First-principles data

## titanium disilicide (Fddd), point defect Ni_Si, cell axes in order of increasing length a, b, c
r²SCAN results
defect relaxation volume (192-site supercell): 0.9 Å3
d_min(defect–Si): 2.43 Å
Bader charge on the Ni point-defect atom: -0.55 e

## FeSi-type cobalt monosilicide, point defect Ga_Co
r²SCAN results
remark: not checked against measurements
relaxation volume ΔV_rel: 7.4 Å3
strain derivative of the formation energy under tensile biaxial strain in the (001) plane: -140 meV/%
strain derivative of the defect formation energy under uniaxial tension along [100]: -51 meV/%

## ScAl (Pm-3m), point defect Al_i, two Al atoms sharing one Al site, pair axis roughly ∥ ⟨-111⟩
r²SCAN results
defect relaxation volume (108-site supercell): 28.8 Å3
Bader charge of the Al interstitial: -0.83 e

## aluminum (Fm-3m), point defect Co_Al
RPBE results
remark: the same calculation in PBEsol missed its lab check
relaxation volume ΔV_rel: -12.9 Å3
strain derivative of the formation energy under tensile biaxial strain in the (111) plane: 66 meV/%
strain derivative of the defect formation energy under uniaxial tension along [100]: 18 meV/%